First-principles data

| crystal | space group | case | method | result |
|---|---|---|---|---|
| orthorhombic LuAlO3 | - | - | r2SCAN | modulus of rigidity 128 GPa; Young's modulus 323 GPa |
| columbite MgNb2O6 | - | (211)-oriented surface | r2SCAN | surface energy σ 1.10 J/m^2 |
| BiGa(BO3)2 | R-3 | - | HSE06 | heat of formation -2.04 eV atom⁻¹ |
| Sc2O2Se | P21/m | - | HSE06 | calculated direct band gap 3.47 eV; calculated E_gap with SO coupling 2.96 eV; mass per unit volume 4.33 g/cm^3; energy above the convex hull of competing phases -3 meV atom⁻¹ |
| Co5NiGeSi | Pmmn | - | r2SCAN | bulk modulus B0 211 GPa |
| Cs2Rb2BaSrTh2O8 | C2/m | carriers: holes | HSE06 | smallest principal hole effective mass (HSE06) 0.63 m_e; mh* in the heaviest direction (HSE06) 4.64 m_e; assured hole DOS mass mdh calculated with the HSE06 hybrid functional 1.71 m_e; valence band complexity factor Nv*K* from HSE06 1.9; assured p-type complexity factor at the HSE06 level 1.3; HSE06 minimum direct VB1–VB2 splitting near the VBM 0.09 eV |
| RbBa2Sr2Ca2H5S4 | Ccce | - | r2SCAN0 | calculated electronic band gap 4.21 eV |
| Tl3SbS3 | R3m | (11-23)-oriented surface | r2SCAN+rVV10 | surface energy σ 0.30 J/m^2 |
| InSiSe3 | P-31m | - | r2SCAN+rVV10 | magnetic moment 0.00 Bohr magnetons per atom |
| Ca5V2O10 | P21/c | (100) surface | r2SCAN+U | surface energy σ 0.69 J/m^2 |
| cesium cobalt nickel nitride (CsCo8Ni12N4) | P4/mmm | - | r2SCAN | modulus of rigidity 25 GPa; Young's modulus 65 GPa |
| Ni9Pt7 intermetallic | R-3m | (01-15)-oriented surface | r2SCAN | surface energy σ 2.03 J/m^2 |